Relaxed structures from a DFT study of these cases, among others:
- the reaction 1/2 I2(g) → I(surface) on initially bare Ir(100), after adsorbing 0.9 I per nm²
- the reaction I(g) → I(surface) on initially bare Ir(100), after adsorbing 0.9 I per nm²
- the reaction HI(g) → I(surface) + 1/2 H2(g) on initially bare Ir(100), after adsorbing 0.9 I per nm²
- the removal of one surface atom as Ir(g) on initially bare Ir(100), after adsorbing 0.9 I per nm²
- the removal of one surface atom as Ir(g) on bare Ir(100)
- the reaction 1/2 I2(g) → I(surface) on initially bare Ir(100), after adsorbing 3.4 I per nm²
- the reaction I(g) → I(surface) on initially bare Ir(100), after adsorbing 3.4 I per nm²
- the reaction HI(g) → I(surface) + 1/2 H2(g) on initially bare Ir(100), after adsorbing 3.4 I per nm²

They can include metastable forms and reference structures, such as a clean host or a free molecule. Learned potentials proposed many of the starting structures, and made any amorphous part.

The surface at one coverage (IIr80), relaxed in r2SCAN+rVV10 with the first 32 atoms held:
81
Lattice="10.8437 0 0 0 10.8437 0 0 0 27" pbc="T T F"
Ir 1.355 1.355 2
Ir 4.066 1.355 2
Ir 6.777 1.355 2
Ir 9.488 1.355 2
Ir 1.355 4.066 2
Ir 4.066 4.066 2
Ir 6.777 4.066 2
Ir 9.488 4.066 2
Ir 1.355 6.777 2
Ir 4.066 6.777 2
Ir 6.777 6.777 2
Ir 9.488 6.777 2
Ir 1.355 9.488 2
Ir 4.066 9.488 2
Ir 6.777 9.488 2
Ir 9.488 9.488 2
Ir 0 0 3.917
Ir 2.711 0 3.917
Ir 5.422 0 3.917
Ir 8.133 0 3.917
Ir 0 2.711 3.917
Ir 2.711 2.711 3.917
Ir 5.422 2.711 3.917
Ir 8.133 2.711 3.917
Ir 0 5.422 3.917
Ir 2.711 5.422 3.917
Ir 5.422 5.422 3.917
Ir 8.133 5.422 3.917
Ir 0 8.133 3.917
Ir 2.711 8.133 3.917
Ir 5.422 8.133 3.917
Ir 8.133 8.133 3.917
Ir 1.352 1.352 5.825
Ir 4.066 1.359 5.833
Ir 6.778 1.359 5.833
Ir 9.492 1.352 5.825
Ir 1.359 4.066 5.833
Ir 4.068 4.068 5.836
Ir 6.776 4.068 5.836
Ir 9.485 4.066 5.833
Ir 1.359 6.778 5.833
Ir 4.068 6.776 5.836
Ir 6.776 6.776 5.836
Ir 9.485 6.778 5.833
Ir 1.352 9.492 5.825
Ir 4.066 9.485 5.833
Ir 6.778 9.485 5.833
Ir 9.492 9.492 5.825
Ir 0 0 7.771
Ir 2.706 0 7.767
Ir 5.422 0 7.765
Ir 8.138 0 7.767
Ir 0 2.706 7.767
Ir 2.717 2.717 7.786
Ir 5.422 2.71 7.779
Ir 8.127 2.717 7.786
Ir 0 5.422 7.765
Ir 2.71 5.422 7.779
Ir 5.422 5.422 7.795
Ir 8.134 5.422 7.779
Ir 0 8.138 7.767
Ir 2.717 8.127 7.786
Ir 5.422 8.134 7.779
Ir 8.127 8.127 7.786
Ir 4.064 1.332 9.583
Ir 6.78 1.332 9.583
Ir 1.35 1.35 9.584
Ir 9.493 1.35 9.584
Ir 4.02 4.02 9.619
Ir 6.824 4.02 9.619
Ir 1.332 4.064 9.583
Ir 9.512 4.064 9.583
Ir 1.332 6.78 9.583
Ir 4.02 6.824 9.619
Ir 6.824 6.824 9.619
Ir 9.512 6.78 9.583
Ir 1.35 9.493 9.584
Ir 4.064 9.512 9.583
Ir 6.78 9.512 9.583
Ir 9.493 9.493 9.584
I 5.422 5.422 11.502

The surface at one coverage (I4Ir80), relaxed in r2SCAN+rVV10 with the first 32 atoms held:
84
Lattice="10.8437 0 0 0 10.8437 0 0 0 27" pbc="T T F"
Ir 1.355 1.355 2
Ir 4.066 1.355 2
Ir 6.777 1.355 2
Ir 9.488 1.355 2
Ir 1.355 4.066 2
Ir 4.066 4.066 2
Ir 6.777 4.066 2
Ir 9.488 4.066 2
Ir 1.355 6.777 2
Ir 4.066 6.777 2
Ir 6.777 6.777 2
Ir 9.488 6.777 2
Ir 1.355 9.488 2
Ir 4.066 9.488 2
Ir 6.777 9.488 2
Ir 9.488 9.488 2
Ir 0 0 3.917
Ir 2.711 0 3.917
Ir 5.422 0 3.917
Ir 8.133 0 3.917
Ir 0 2.711 3.917
Ir 2.711 2.711 3.917
Ir 5.422 2.711 3.917
Ir 8.133 2.711 3.917
Ir 0 5.422 3.917
Ir 2.711 5.422 3.917
Ir 5.422 5.422 3.917
Ir 8.133 5.422 3.917
Ir 0 8.133 3.917
Ir 2.711 8.133 3.917
Ir 5.422 8.133 3.917
Ir 8.133 8.133 3.917
Ir 1.353 1.359 5.836
Ir 4.068 1.352 5.836
Ir 6.775 1.352 5.836
Ir 9.49 1.359 5.836
Ir 1.354 4.063 5.836
Ir 4.068 4.07 5.836
Ir 6.775 4.07 5.836
Ir 9.49 4.063 5.836
Ir 1.353 6.781 5.836
Ir 4.068 6.773 5.836
Ir 6.775 6.773 5.836
Ir 9.49 6.781 5.836
Ir 1.354 9.484 5.836
Ir 4.068 9.492 5.836
Ir 6.775 9.492 5.836
Ir 9.49 9.484 5.836
Ir 0 0 7.766
Ir 2.731 0 7.784
Ir 5.422 0 7.767
Ir 8.112 0 7.784
Ir 0 2.711 7.767
Ir 2.69 2.711 7.784
Ir 5.422 2.711 7.766
Ir 8.153 2.711 7.784
Ir 0 5.422 7.766
Ir 2.731 5.422 7.784
Ir 5.422 5.422 7.767
Ir 8.112 5.422 7.784
Ir 0 8.133 7.767
Ir 2.69 8.133 7.784
Ir 5.422 8.133 7.766
Ir 8.153 8.133 7.784
Ir 4.041 1.33 9.613
Ir 6.802 1.33 9.613
Ir 1.38 1.381 9.612
Ir 9.463 1.381 9.612
Ir 1.38 4.041 9.613
Ir 9.463 4.041 9.613
Ir 4.041 4.092 9.612
Ir 6.802 4.092 9.612
Ir 1.38 6.803 9.612
Ir 4.041 6.752 9.613
Ir 6.802 6.752 9.613
Ir 9.463 6.803 9.612
Ir 1.38 9.463 9.613
Ir 4.041 9.514 9.612
Ir 6.802 9.514 9.612
Ir 9.463 9.463 9.613
I 0 -0.001 11.521
I 5.422 2.71 11.521
I 0 5.421 11.521
I 5.422 8.132 11.521

A gas (I3Ir, net moment 2 μB), relaxed in r2SCAN+rVV10:
4
I3Ir
Ir 0.142 0.232 -0.007
I 2.539 -0.43 0.029
I -1.518 2.081 -0.081
I -1.163 -1.883 0.058

The surface at one coverage (I8Ir80), relaxed in r2SCAN+rVV10 with the first 32 atoms held:
88
Lattice="10.8437 0 0 0 10.8437 0 0 0 27" pbc="T T F"
Ir 1.355 1.355 2
Ir 4.066 1.355 2
Ir 6.777 1.355 2
Ir 9.488 1.355 2
Ir 1.355 4.066 2
Ir 4.066 4.066 2
Ir 6.777 4.066 2
Ir 9.488 4.066 2
Ir 1.355 6.777 2
Ir 4.066 6.777 2
Ir 6.777 6.777 2
Ir 9.488 6.777 2
Ir 1.355 9.488 2
Ir 4.066 9.488 2
Ir 6.777 9.488 2
Ir 9.488 9.488 2
Ir 0 0 3.917
Ir 2.711 0 3.917
Ir 5.422 0 3.917
Ir 8.133 0 3.917
Ir 0 2.711 3.917
Ir 2.711 2.711 3.917
Ir 5.422 2.711 3.917
Ir 8.133 2.711 3.917
Ir 0 5.422 3.917
Ir 2.711 5.422 3.917
Ir 5.422 5.422 3.917
Ir 8.133 5.422 3.917
Ir 0 8.133 3.917
Ir 2.711 8.133 3.917
Ir 5.422 8.133 3.917
Ir 8.133 8.133 3.917
Ir 6.776 1.346 5.839
Ir 1.346 1.355 5.839
Ir 4.075 1.356 5.839
Ir 9.489 1.365 5.839
Ir 1.365 4.067 5.839
Ir 4.065 4.057 5.839
Ir 6.778 4.075 5.839
Ir 9.479 4.065 5.839
Ir 1.355 6.768 5.839
Ir 4.067 6.786 5.839
Ir 6.768 6.776 5.839
Ir 9.497 6.778 5.839
Ir 1.356 9.497 5.839
Ir 4.057 9.487 5.839
Ir 6.786 9.489 5.839
Ir 9.487 9.479 5.839
Ir 5.408 0.016 7.777
Ir 8.117 0.014 7.777
Ir 0.014 2.695 7.777
Ir 2.697 2.727 7.777
Ir 5.406 2.725 7.777
Ir 8.149 2.697 7.777
Ir 2.695 5.436 7.777
Ir 5.438 5.408 7.777
Ir 8.147 5.406 7.777
Ir 10.83 5.438 7.777
Ir 2.727 8.119 7.777
Ir 5.436 8.117 7.777
Ir 8.119 8.149 7.777
Ir 10.828 8.147 7.777
Ir 0.016 10.83 7.777
Ir 2.725 10.828 7.777
Ir 1.331 1.349 9.617
Ir 6.771 1.331 9.617
Ir 4.091 1.362 9.617
Ir 9.494 1.38 9.617
Ir 4.06 4.042 9.617
Ir 1.38 4.073 9.617
Ir 6.784 4.091 9.617
Ir 9.464 4.06 9.617
Ir 1.349 6.753 9.617
Ir 4.073 6.802 9.617
Ir 6.753 6.771 9.617
Ir 9.513 6.784 9.617
Ir 1.362 9.513 9.617
Ir 4.042 9.482 9.617
Ir 6.802 9.495 9.617
Ir 9.482 9.464 9.617
I 9.489 0 11.911
I 2.711 1.355 11.91
I 6.777 2.711 11.911
I 0 4.067 11.91
I 4.066 5.422 11.911
I 8.133 6.777 11.91
I 1.356 8.133 11.911
I 5.422 9.488 11.91

The surface at one coverage (I12Ir80), relaxed in r2SCAN+rVV10 with the first 32 atoms held:
92
Lattice="10.8437 0 0 0 10.8437 0 0 0 27" pbc="T T F"
Ir 1.355 1.355 2
Ir 4.066 1.355 2
Ir 6.777 1.355 2
Ir 9.488 1.355 2
Ir 1.355 4.066 2
Ir 4.066 4.066 2
Ir 6.777 4.066 2
Ir 9.488 4.066 2
Ir 1.355 6.777 2
Ir 4.066 6.777 2
Ir 6.777 6.777 2
Ir 9.488 6.777 2
Ir 1.355 9.488 2
Ir 4.066 9.488 2
Ir 6.777 9.488 2
Ir 9.488 9.488 2
Ir 0 0 3.917
Ir 2.711 0 3.917
Ir 5.422 0 3.917
Ir 8.133 0 3.917
Ir 0 2.711 3.917
Ir 2.711 2.711 3.917
Ir 5.422 2.711 3.917
Ir 8.133 2.711 3.917
Ir 0 5.422 3.917
Ir 2.711 5.422 3.917
Ir 5.422 5.422 3.917
Ir 8.133 5.422 3.917
Ir 0 8.133 3.917
Ir 2.711 8.133 3.917
Ir 5.422 8.133 3.917
Ir 8.133 8.133 3.917
Ir 9.486 1.349 5.829
Ir 1.35 1.357 5.835
Ir 4.067 1.353 5.83
Ir 6.782 1.365 5.832
Ir 1.353 4.065 5.83
Ir 4.067 4.068 5.838
Ir 6.779 4.063 5.833
Ir 9.483 4.064 5.83
Ir 1.363 6.776 5.823
Ir 4.07 6.781 5.832
Ir 6.77 6.775 5.819
Ir 9.486 6.78 5.845
Ir 1.347 9.482 5.835
Ir 4.066 9.49 5.844
Ir 6.783 9.489 5.846
Ir 9.497 9.491 5.853
Ir 2.699 5.42 7.745
Ir 8.143 5.427 7.746
Ir 5.447 8.138 7.747
Ir 2.708 0.006 7.76
Ir 10.839 0.018 7.77
Ir 0.007 2.703 7.776
Ir 2.711 2.719 7.787
Ir 5.42 2.704 7.751
Ir 8.13 2.697 7.777
Ir 0.006 5.416 7.781
Ir 5.417 5.447 7.759
Ir 2.707 8.127 7.767
Ir 8.151 8.143 7.797
Ir 10.818 8.138 7.769
Ir 5.423 10.825 7.775
Ir 8.125 10.84 7.79
Ir 6.803 1.34 9.62
Ir 1.37 1.362 9.635
Ir 4.045 1.354 9.602
Ir 4.052 4.045 9.571
Ir 6.811 4.035 9.559
Ir 1.357 4.068 9.644
Ir 9.501 4.084 9.611
Ir 1.311 6.769 9.575
Ir 4.065 6.773 9.628
Ir 6.827 6.805 9.573
Ir 1.269 9.515 9.602
Ir 4.082 9.523 9.581
Ir 9.493 1.334 9.665
Ir 9.487 6.74 9.658
Ir 6.768 9.488 9.666
I 9.787 9.871 10.901
I 5.536 5.368 11.493
I 2.684 8.196 11.51
I 5.373 1.6 11.885
I 9.132 2.802 11.919
I 1.703 0.939 12.226
I 1.69 4.56 12.217
I 9.429 6.631 12.243
I 6.525 9.044 12.234
Ir 0.328 2.727 13.545
I 9.831 0.75 14.757
I 9.926 4.509 15.085
I 2.32 2.602 15.323

The surface at one coverage (I16Ir80), relaxed in r2SCAN+rVV10 with the first 32 atoms held:
96
Lattice="10.8437 0 0 0 10.8437 0 0 0 27" pbc="T T F"
Ir 1.355 1.355 2
Ir 4.066 1.355 2
Ir 6.777 1.355 2
Ir 9.488 1.355 2
Ir 1.355 4.066 2
Ir 4.066 4.066 2
Ir 6.777 4.066 2
Ir 9.488 4.066 2
Ir 1.355 6.777 2
Ir 4.066 6.777 2
Ir 6.777 6.777 2
Ir 9.488 6.777 2
Ir 1.355 9.488 2
Ir 4.066 9.488 2
Ir 6.777 9.488 2
Ir 9.488 9.488 2
Ir 0 0 3.917
Ir 2.711 0 3.917
Ir 5.422 0 3.917
Ir 8.133 0 3.917
Ir 0 2.711 3.917
Ir 2.711 2.711 3.917
Ir 5.422 2.711 3.917
Ir 8.133 2.711 3.917
Ir 0 5.422 3.917
Ir 2.711 5.422 3.917
Ir 5.422 5.422 3.917
Ir 8.133 5.422 3.917
Ir 0 8.133 3.917
Ir 2.711 8.133 3.917
Ir 5.422 8.133 3.917
Ir 8.133 8.133 3.917
Ir 1.352 1.356 5.829
Ir 4.064 1.357 5.834
Ir 6.781 1.355 5.833
Ir 1.355 4.067 5.825
Ir 4.066 4.069 5.829
Ir 6.777 4.067 5.818
Ir 9.489 4.063 5.832
Ir 1.359 6.777 5.833
Ir 6.774 6.778 5.829
Ir 9.486 6.779 5.834
Ir 1.355 9.489 5.818
Ir 4.067 9.485 5.832
Ir 6.777 9.489 5.825
Ir 9.488 9.491 5.829
Ir 9.492 1.351 5.858
Ir 4.071 6.773 5.858
Ir 5.427 2.72 7.716
Ir 8.124 5.416 7.716
Ir 0.005 8.142 7.717
Ir 2.702 10.838 7.716
Ir 8.152 0.016 7.759
Ir 10.827 0.016 7.796
Ir 2.71 2.712 7.791
Ir 8.146 2.698 7.781
Ir 10.828 2.691 7.759
Ir 0.001 5.421 7.765
Ir 2.73 5.438 7.759
Ir 5.406 5.438 7.796
Ir 2.724 8.12 7.781
Ir 5.406 8.113 7.759
Ir 8.132 8.134 7.791
Ir 5.423 10.842 7.765
Ir 1.355 1.341 9.622
Ir 4.063 1.358 9.625
Ir 6.757 1.357 9.602
Ir 1.35 4.072 9.615
Ir 4.081 4.066 9.622
Ir 6.79 4.053 9.586
Ir 9.486 4.086 9.602
Ir 1.335 6.779 9.602
Ir 6.777 6.763 9.622
Ir 9.485 6.78 9.625
Ir 1.368 9.475 9.586
Ir 4.064 9.508 9.602
Ir 6.771 9.494 9.615
Ir 9.503 9.488 9.622
I 8.421 2.422 11.285
I 2.999 7.844 11.285
I 10.841 0.004 11.462
I 2.688 2.733 11.532
I 5.419 5.426 11.462
I 8.11 8.155 11.532
I 5.414 0.007 11.563
I 10.836 5.429 11.563
Ir 8.123 2.716 13.753
Ir 2.701 8.138 13.753
I 5.504 2.725 13.975
I 8.147 5.335 13.973
I 0.082 8.146 13.975
I 2.725 10.757 13.973
I 8.092 0.097 14.144
I 10.742 2.711 14.147
I 2.67 5.519 14.144
I 5.32 8.133 14.147

A gas (I4Ir, net moment 1 μB), relaxed in r2SCAN+rVV10:
5
I4Ir
Ir -0.11 -0.198 -0.004
I 2.368 0.155 0.004
I -1.11 2.097 0.029
I -0.573 -1.058 2.334
I -0.575 -0.997 -2.363
